crystal & space group & functional & ρ [g/cm^3] & energy relative to the most stable decomposition products [meV atom⁻¹] & crystal binding energy relative to isolated atoms [eV per atom] \\
\hline
LaAcCoAlO$_{6}$ & P4$_{2}$/mmc & r2SCAN & 8.15 & 6 & 6.35 \\